Computed values

CaSbBr [Fmmm] was studied in SevenNet-0 (machine-learned potential), where its formation energy equals -1.2 eV/atom. Within SCAN, CuPt-ordered InAlP2 [R3m] (remark: doubtful: it includes the strain energy of another functional's geometry) is found to have a formation energy of -0.5 eV/atom. NbTaO5 [I4mm] was studied in optB88-vdW, where its formation energy equals -2.8 eV/atom. Within SCAN, GaIn3NAs3 [Pm] is found to have a formation energy of -0.2 eV/atom. Sn4Ir [Ccce] was studied in LAK (remark: doubtful: it includes the strain energy of another functional's geometry), where its formation energy equals 0.0 eV/atom. HfNbP [Pnma] was studied in GGA-PBE, where its formation energy equals -0.8 eV/atom. Within GGA-PBEsol, a two-dimensional crystal of CrMnO4 is found to have a formation energy of -1.7 eV/atom. Bi2Sn6AuAg [P2] was studied in PET-OMat-S (machine-learned potential), where its formation energy equals 0.0 eV/atom. Sr2BN2I [R-3m] was studied in PET-OMAD-S (machine-learned potential), where its formation energy equals -1.4 eV/atom. Ti2Ni2AlP [R3m] was studied in GGA-PBE, where its formation energy equals -0.7 eV/atom. Within GGA-PBE, Bi5MnNd3 [P63/mcm] is found to have a formation energy of -0.5 eV/atom. Within GGA-PBEsol, Ti2ZrTaSi4 [Pmmm] is found to have a formation energy of -0.5 eV/atom. Sn3SiO8 [Pmm2] was studied in SCAN (remark: doubtful: it includes the strain energy of another functional's geometry), where its formation energy equals -2.1 eV/atom. Sn2BiTaO6 [Pmm2] was studied in DFT-LDA (remark: doubtful: it includes the strain energy of another functional's geometry), where its formation energy equals -1.9 eV/atom. Zn7MgS8 [Pm] was studied in SevenNet-l3i5 (machine-learned potential), where its formation energy equals -0.9 eV/atom. Within GGA-PBE, CdSc3C [Pm-3m] is found to have a formation energy of -0.5 eV/atom. Within GGA-PBE, HgMg4O5 [Immm] is found to have a formation energy of -2.1 eV/atom. MoNbTaP3 [P-6] was studied in r²SCAN (remark: doubtful: it includes the strain energy of another functional's geometry), where its formation energy equals -0.9 eV/atom. Within GGA-PBEsol, CsRbW4N12 [F-43m] is found to have a formation energy of 0.5 eV/atom. Within PET-OMat-S (machine-learned potential), Pb2SiGe3 [Cm] is found to have a formation energy of 0.2 eV/atom. V3NbO8 [Cm] was studied in GGA-PBE (remark: doubtful: it includes the strain energy of another functional's geometry), where its formation energy equals -2.4 eV/atom. Within GGA-PBE, Zn4Hg2Se3Te3 [P3m1] is found to have a formation energy of -0.4 eV/atom. NbHfN2 [Imma] was studied in WC, where its formation energy equals -1.8 eV/atom. Al5B2As7 [R3m] was studied in PET-OMAD-S (machine-learned potential), where its formation energy equals -0.1 eV/atom.